Calculated properties

We ran r2SCAN on Pb substituting for W in Ba2WO5 (space group Pnma) (1 in 4) and found that its energy of substitution is 9.07 eV. When the barium aluminum oxide BaAl4O7 (space group Pmn21) is calculated with r2SCAN, the a is 12.83 angstrom, the lattice constant b is 5.149 angstrom and the c-axis lattice parameter is 4.900 angstrom. When V(Nb)× in TaNbSn intermetallic (space group I4mm) (27-atom supercell) is calculated with HSE06, the electronic density of states near the Fermi level (within about 0.4 eV) is 0.400 states/eV per atom. We ran PBEsol on a film, in (001) orientation, of magnesium ruthenium oxide MgRuO4 (about 10 Å thick, orientation given in the ordered crystal's axes, with sulfur in place of the outermost oxygen) and found that its work function φ is 5.51 eV. We ran HSE06 on the (110) surface of Sc4RhPd3 (space group P4/mmm) (4.5 Å film) and found that its electronic density of states near the Fermi level (within about 0.2 eV) is 0.582 states/eV per atom. When Y2O2Cl5 (space group Cmmm) is calculated with r2SCAN, the electronic density of states near the Fermi level (within about 0.4 eV) is 1.442 states/eV per atom and the largest normal-mode wavenumber at the simulation cell's Brillouin-zone center is 503.7 cm^-1. We ran r2SCAN+D3(BJ)-ATM on the (100) surface of YAgS2 (space group C2) (6.6 Å film) and found that its E_vac − E_CBM is 3.39 eV. When V(Al)× (site 2 of 10) in CoAl5 intermetallic (space group P3m1) (Co-rich environment, 48 atoms per supercell) is calculated with GAM (remark: doubtful: it includes the strain energy of another functional's geometry), the ΔEf is 3.04 eV. We ran r2SCAN on the (100) surface of LiMgBN2 (space group I-4m2) (3.8 Å film) and found that its E_vac − E_CBM is 1.94 eV. We ran r2SCAN on Cd substituting for Al (next to 8 Al, 2 Cu and 2 Ti) in TiAgCuAl9 (space group P4mm) (1 in 36) and found that its a is 3.928 angstrom, its c-axis lattice parameter is 12.23 angstrom, its ⟨dNN⟩ (dopant site, 12-fold coordination) is 2.852 angstrom and its per-atom volume change ΔV/V0 is 0.727 %. We ran TASK on the barium gallium aluminum silicide Ba2GaAl4Si3 (space group P-4m2) (remark: doubtful) and found that its electronic density of states near the Fermi level (within about 0.4 eV) is 0.259 states/eV per atom. We ran PET-MAD-S 1.6 (machine-learned potential) on Zn3CdGe2Pb2As8 (space group C2) and found that its volume is 25.2 Å^3/atom.